Computed values

Compound & Symmetry & Case & Method & Remark & Isotropic component of the germanium-73 hyperfine tensor [MHz] & Anisotropic ⁷³Ge hyperfine coupling constant b (A∥ = a + 2b) [MHz] \\
\hline
diamond-cubic Ge & Fd-3m & Ga–S defect pair (Ga_Ge–S_Ge), at the measured lattice, charge 0, spin 1/2, about C3v symmetry, nucleus: Ge with 4 Ge at 2.45 to 2.46 Å, 9.78 Å from the atom with the most spin, mean of 3 alike & HSE06 & the cell is far too small for this state; sensitive to the k-mesh; rough, as it's sensitive to the k-mesh; the isotropic part lacks core polarization & -6.58 & -0.10 \\